DFT results

Within RPBE//rev-vdW-DF2, atomic Cl adsorbed on Al-terminated Al3Ta(110) (remark: the same calculation in rev-vdW-DF2 missed its lab check) is found to have a surface binding energy of the adsorbate, Eb (negative if bound) of -3.54 eV and a formation energy relative to HCl(g) and H₂(g) of -1.34 eV.
Within rev-vdW-DF2, HfCp(NMe2)3 adsorbed on TiN(111), with a full layer of O in the places of the next N, and H on one O in three (coverage 0.62 per nm², reacted: HfC11H24N3 (with H from the surface, unbound)) (remark: not checked against measurements; an idealized termination; other products may be lower) is found to have an energy change on reactive adsorption of the gas-phase molecule (negative if exothermic) of -1.61 eV.
Within optB88-vdW//r2SCAN+rVV10, the reaction Ru(PhEt)(Et-chd) → Ru(PhEt)* + Et-chd (Ru(PhEt)(Et-chd) = (1-ethyl-1,4-cyclohexadiene)(ethylbenzene)ruthenium) at a full inhibitor layer of (dimethylamino)trimethylsilane (bound by SiMe3(NMe2) + H* → SiC3H9* + C2H7N; 0.7 per nm²) on methylated amorphous SiO2 (a model of SiOCH), with 2.8 Si-CH3 and 1.4 OH per nm² (1.45 nm² cell) (remark: not checked against measurements; one patch of a glass that a learned potential made; the slab may have a lower form) is found to have an E(separated products) − E(separated reactants) of 3.05 eV.
a single F-for-O substitution in amorphous-phase Ga₂O₃ (EF − E_CBM = 0, vs. ½F₂ and ½O₂) was studied in hybrid DFT (HSE06) (remark: a learned potential made the glass; not checked against measurements), where its formation energy standard deviation among defect sites, charge +1 equals 0.39 eV and its formation energy standard deviation among defect sites, charge -1 equals 0.35 eV.
Within DFT (r2SCAN), a periodically ordered alloy containing 1 Be_Al per 8 Al lattice sites in AlN (aluminium nitride) [P6₃mc] (wurtzite, charge-neutral Al₇BeN₈ supercell, space group P3m1, (101̄0)[1̄21̄0] shear, other stress components relaxed) is found to have a strain perpendicular to the slip plane at a shear strain of 1.4% of 0.0 %, a strain perpendicular to the slip plane at a shear strain of 3.5% of -0.1 %, a strain perpendicular to the slip plane at a shear strain of 7% of -0.2 %, a strain perpendicular to the slip plane at a shear strain of 10.5% of -0.1 %, a strain perpendicular to the slip plane at a shear strain of 14% of 0.2 % and a strain perpendicular to the slip plane at a shear strain of 17.5% of 0.8 %.
The reaction NH2(g) + H* → NH3(g) (abstraction by a radical) at a surface C atom at a step's edge on 4H-SiC(0001) with bilayer steps and an adsorbed H layer (2.62 nm² surface cell) was studied in r2SCAN+rVV10 (remark: this method missed its lab check on barriers), where its ΔE‡ (from the adsorbed state) equals 0.25 eV, its ΔE‡ measured from the infinitely separated reactants equals 0.03 eV, its energy barrier of the reverse surface reaction, from adsorbed products equals 0.68 eV and its max(Ej − Ei) over all states i and later states j of the reaction path, including the desorbed state equals 0.25 eV.
the reaction CH3C(C)(CH3)NH2* → CH3C(C)CH3* + NH2* on Ir(111) was studied in harmonic transition-state theory on RPBE//rev-vdW-DF2, where its log10(kf/s⁻¹) at 200 °C equals 6.3, its log10(kf/s⁻¹) at 300 °C equals 7.8, its log10(kf/s⁻¹) at 400 °C equals 8.9 and its lg(k_rev/s⁻¹) at 300 °C, site-normalised, unit coverages equals 5.6.
An O atom (bonded to 4 Al at 1.76 to 2.21 Å; 3.1 Å into the amorphous Al2O3 from the interface) in a stack of Al₂O₃ film on the In-terminated InAs(001) substrate was studied in PBEsol ΔSCF on HSE06 geometries (remark: atoms' shifts narrowly missed their lab check; one small model of the interface), where its O 1s BE shift (reference: mean peak position inside the amorphous Al₂O₃ film) equals 0.52 eV, its initial-state component of the oxygen 1s chemical shift from the mean peak position inside the amorphous Al₂O₃ equals 0.64 eV and its final-state contribution to the O 1s core-level shift relative to the mean line inside the amorphous Al₂O₃ equals -0.12 eV.
Within r2SCAN-D4//ωB97X-D3(BJ), the gas-phase dissociative ionization e⁻ + Sc(OMe)3 → Sc(OMe)2 + OCH3⁺ (rearranged) + 2 e⁻ (remark: not checked against measurements) is found to have a 0 K thermochemical limit for the reaction of 12.12 eV.
gaseous MoO2Cl(NMe2) (name: chloro(dimethylamido)dioxomolybdenum) was studied in ωB97X-D3(BJ), where its charge on the Mo atom from Hirshfeld population analysis (HPA) equals 0.88 e, its charge on each oxygen atom by Hirshfeld partitioning equals -0.35 e, its charge on the Cl atom from Hirshfeld population analysis (HPA) equals -0.22 e and its dimethylamido ligand charge (Hirshfeld) equals 0.05 e.
An ordered monolayer of the carboxylic acid C19H38O2 (R-COOH → RCOO* + ½ H2, R = octadecyl) on bare W(110) (4.72 molecules per nm², 1 per cell) was studied in rev-vdW-DF2 (remark: not checked against measurements), where its monolayer formation energy per molecule from the uncoated substrate and the vapor (negative values favorable) equals -3.66 eV, its ΔE_rxn per unit area (vs uncoated surface + gas, negative if exothermic) equals -17.2 eV/nm² and its bare-surface work function Φ0 equals 5.07 eV.
Within r2SCAN+rVV10 on rev-vdW-DF2 geometries, an ordered monolayer of the phosphonic acid C4H11O3P (R-PO(OH)2 → RPO3* + H2, R = butyl) on unmodified cobalt (0001) (remark: this kind of calculation missed its lab check) is found to have a surface coverage that minimizes the energy per molecule (out of 3.17, 3.81 and 4.76) of 4.76 molecules/nm².
A Ga atom (neighbours O at 1.85, 1.88 and 1.88 Å; H at 1.55 Å; nearest metal Zn at 3.09 Å; 1.55 Å from the defect) at an O vacancy holding one H (charge -1; as H on metal; the missing O was bonded to 1 Ga and 2 Zn; nearest metals Ga at 1.6 Å, Zn at 2.4 Å, Zn at 2.8 Å, Zn at 3.3 Å and Ga at 3.3 Å) in low-density amorphous InGaZnO₄ (5.53 g/cm³) was studied in DFT (r2SCAN) (remark: not checked against measurements; a learned potential made the glass; metals trap two of the electrons, and in HSE06 such forms are almost never as stable as charge +1; without the cell's charged background, about 0.2 eV higher per unit of positive charge; with the core hole its sign may differ), where its Ga 1s XPS binding energy shift (initial-state approximation) referenced to the mean of all Ga sites in the defect-free film equals 0.22 eV and its defect-induced initial-state shift in the Ga 1s binding energy of the same atom equals 0.21 eV.
Within DFT (r2SCAN), a Reᵢ center in Si (elemental silicon) (total magnetic moment 1 μB for q = 0 and 2 μB for q = -1) (remark: the spin is unsure; such values missed their lab check) is found to have a PL FWHM (0 K, hole capture, initial charge -1) of 0.06 eV.
polar orthorhombic (Pca21) ZrO₂ with Ce on 6.25% of the cation sites ((111) thin film under +2% biaxial strain, one quasirandom Zr₃₀Ce₂O₆₄ supercell) was studied in DFT (LDA) (remark: not checked against measurements), where its a lattice parameter equals 5.271 angstrom, its lattice parameter b equals 5.088 angstrom and its lattice parameter c equals 5.092 angstrom.
an isolated system of one neutral lanthanum atom and one neutral tantalum atom (most stable electronic state found within the spin-unrestricted approach) was studied in scalar-relativistic r2SCAN (remark: spin-contaminated, so the true ground state's may differ), where its Nα − Nβ at R = 1.5 Å equals 0.00, its Nα − Nβ at R = 1.6 Å equals 0.00 and its Nα − Nβ at R = 1.8 Å equals 0.00.
An O atom (in CO2; bonded to C, and to Hf of the surface; one of 2 alike) of reacted CO2 (turned into CHO3 (with OH from the slab, on Hf)) on OH-terminated m-HfO₂(1̄11) (terminal OH: 2.3 nm⁻², bridging OH: 2.3 nm⁻²) (0.76 nm⁻² coverage) was studied in r2SCAN on r2SCAN+rVV10 geometries (remark: other products may be lower), where its Bader effective charge of oxygen in the ground state equals -1.25 e, its net Bader charge of the core-ionized oxygen atom, core-hole charge included equals -0.71 e, its change in adsorbate Bader electron population from the ground state to the core-hole state (overestimates electron transfer) equals 0.33 and its range of initial-state O 1s core-level shifts among like atoms (max − min) equals 0.16 eV.
tetragonal Al1 Re2 [I4/mmm] (0.2 at.% Al-rich) was studied in r2SCAN + transition-state theory with r2SCAN vibrations (remark: this method missed its lab check on diffusion in compounds; a lower path may exist), where its Arrhenius activation energy of the c-axis mass-transport diffusion coefficient of Al (not the tracer coefficient) at 300 °C equals 5.65 eV, its base-10 logarithm of the net-transport diffusion coefficient of aluminum along [001], as distinct from its tracer value, in cm²/s at 100 °C equals -78.3, its base-10 logarithm of the net-transport diffusion coefficient of aluminum along [001], as distinct from its tracer value, in cm²/s at 300 °C equals -51.6, its base-10 logarithm of the net-transport diffusion coefficient of aluminum along [001], as distinct from its tracer value, in cm²/s at 400 °C equals -44.3, its pre-exponential factor of the net-transport (non-tracer) diffusion coefficient of Al along the c axis equals 0.01 cm²/s and its activation volume ΔV* of the net-transport diffusion coefficient of Al along c (not the tracer coefficient) equals 0.78 atomic volumes.
wurtzite-structure AlN containing 4.17 at.% boron and 4.17 at.% gadolinium relative to total cations (cell and ions relaxed to zero stress, one Al₄₄B₂Gd₂N₄₈ SQS cell, single ferroelectric domain) was studied in DFT (PBEsol) (remark: not checked against measurements), where its stiffness coefficient C11 equals 355 GPa, its stiffness coefficient C12 equals 136 GPa, its stiffness coefficient C13 equals 113 GPa, its stiffness coefficient C33 equals 340 GPa and its stiffness coefficient C44 equals 103 GPa.
An O vacancy (charge +1; the missing O was bonded to 3 In; nearest metals In at 2.2 Å, In at 2.2 Å, In at 2.4 Å, Zn at 3.2 Å and Zn at 3.4 Å) in amorphous ternary oxide containing indium and zinc in a mole ratio of 1 to 1 was studied in LAK on r2SCAN geometries (remark: not checked against measurements; a learned potential made the glass; it may ionize in a larger cell; this form is never the stable one in HSE06), where its rms width of the whole ESR spectrum from In, Ga and H hyperfine coupling equals 155.1 mT, its standard deviation of the full EPR spectrum due to In, Ga and H hyperfine splittings excluding the largest-contributing nucleus equals 96.5 mT and its effective fraction of the ~160-atom cell over which the spin is delocalised (participation ratio) equals 0.083.
A Snᵢ center in cubic Cu₂O (dicopper oxide) [Pn3̄m] (minimum-energy geometry along the jump path) was studied in hybrid DFT (HSE06) (remark: a rival form or path lies close; not checked against measurements), where its relaxation volume at charge +2, Fermi level at the top of the valence band equals 24.0 Å^3 and its V_rel (q = +2, EF = CBM) equals 31.6 Å^3.
Within HSE06+D3(BJ)//r2SCAN+rVV10, a cluster of 6 Rh atoms on a single layer of 1T-PtSe₂ (lowest-energy structure found, unreacted with the surface) (remark: the same calculation in r2SCAN+rVV10 missed its lab check; rests on an intact structure that is metastable against reacting with the surface) is found to have an energy released per atom when isolated adatoms aggregate into the cluster (positive if exothermic) of 0.74 eV, a binding energy per atom relative to free atoms (positive = bound) of 3.28 eV and a splitting energy into 4-atom + 2-atom adsorbed clusters of 1.51 eV.
Within DFT (r2SCAN), an In atom (bonded to 5 O; 3.89 Å from the defect) at an O vacancy holding one H (charge +1; as H on metal; the missing O was bonded to 3 In; nearest metals In at 2.0 Å, In at 2.2 Å, In at 2.5 Å, Ga at 3.4 Å and In at 3.4 Å) in amorphous In-Ga oxide (In:Ga = 1:1) (remark: such values missed their lab check, which had only other elements; a learned potential made the glass) is found to have a nuclear quadrupole interaction constant C_Q(¹¹⁵In) of 223 MHz and an asymmetry ηQ of the quadrupole coupling tensor of 0.69.
Within CCSD(T)//PBE0-D3(BJ), the gas-phase reaction YPhCl2 → YCl2 + Ph (remark: not checked against measurements) is found to have a bond dissociation enthalpy, ΔH_298 of 339.0 kJ mol⁻¹.
The reaction Si-O + HF → Si-F + H-O of one molecule with one Si-O bond in organosilicate glass (SiCOH) with two methyl groups to three Si (modelled as Si27C18O45H54) (at one 1.63 Å bond picked as typical, with the attacked Si bonded to 3 O and 1 C, and the leaving O to 2 Si at an angle of 148° to the bond) was studied in r2SCAN on r2SCAN+rVV10 geometries (remark: barely checked against measurements; the glass is a bond-switching model; probably about 0.2 eV too low, to judge by coupled cluster on molecules; the highest of 2 saddles), where its saddle-point energy (isolated molecule + pristine glass taken as zero) equals 1.03 eV and its ΔE‡ relative to the molecule's lowest minimum beside the bond equals 0.67 eV.
Within r2SCAN+rVV10, the reaction [C2H3O2]* + RuCpEt(CO)2 → [C2H3O2]Ru(C5H5)Et(CO)* + CO (RuCpEt(CO)2 = dicarbonyl(cyclopentadienyl)(ethyl)ruthenium) at a full inhibitor layer of acetic acid (bound by AcOH + NH2* → C2H3O2* + NH3; 4.3 per nm²), less one molecule per cell, on amorphous Si₃N₄ with surface densities of 4.3 NH₂ and 4.3 NH per nm² (1.16 nm² supercell) (remark: an unconfirmed saddle; one patch of a glass that a learned potential made; the slab has a lower form) is found to have a d(Ru–O) of the reacting pair at the TS of 2.14 angstrom and a d(Ru–C) of the reacting pair at the TS of 2.30 angstrom.
defect complex of an oxygen vacancy and an added fluorine atom near the a-SiO₂/a-InGaZnO₄ heterointerface (a-SiO₂ side of interface 1, d = 5.6 Å) was studied in hybrid DFT (HSE06) (remark: one site in one model; shallow levels aren't counted), where its stable charge state q for any EF in the a-InGaZnO₄ gap equals 1 e.
the anatase polymorph of TiO₂ with 1 Ti-site vacancy and substitution of 4 O by F per 16 formula units (energetically preferred among sampled configurations, mechanically free, C2 structure, axes a ≤ b of the anatase parent cell) was studied in DFT (LDA) (remark: not checked against measurements; includes local shifts around the defects), where its site-averaged Ti polar displacement δa equals 0.006 angstrom, its mean polar off-centring of titanium along the b axis equals 0.006 angstrom, its average Ti polar off-centering along c equals 0.000 angstrom and its ionic polarization calculated from formal charges equals 1.8 μC/cm2.
an adlayer of OH on Al/Rh-terminated RhAl(110) (1.01 nm² cell) was studied in rev-vdW-DF2 (remark: the surface itself rearranges; may be far too high, as forms that rebuild the surface were set aside), where its work function at an adsorbate density of 15.8 nm⁻² equals 4.26 eV and its average QTAIM (Bader) charge per adsorbate at 15.8 nm⁻² equals -0.83 e.
Within LC-ωPBE-D3(BJ)/SMD//B3LYP-D4, the Ge–O bond-breaking reaction with two HF in aqueous etching of GeO₂, modeled by the Ge(OH)₃-OGe(OH)₃ cluster (explicit solvation by 3 extra waters, 1 molar etchant in preassociated form, associative channel, distinct from the lowest channel identified) (remark: this method missed its lab check) is found to have a maximum Gibbs energy rise from the reactants or any minimum to a later transition state at 25 °C of 46.9 kJ mol⁻¹.
an isolated system of one neutral nickel atom and one neutral strontium atom (lowest electronic state obtained, classical binary collision, repulsive part of the potential only, nickel on strontium at rest, incident energy in the lab frame) was studied in scalar-relativistic r2SCAN (remark: not checked against measurements), where its Sn at 167 eV equals 295 eV Å², its Sn at 501 eV equals 567 eV Å², its Sn at 1670 eV equals 1080 eV Å² and its Sn at 5010 eV equals 1690 eV Å².
Within ωB97M-V without VV10//ωB97X-D3(BJ), gaseous TiCp(OMe) (name: (cyclopentadienyl)(methoxo)titanium) is found to have a permanent dipole moment (PDM) of 0.22 D.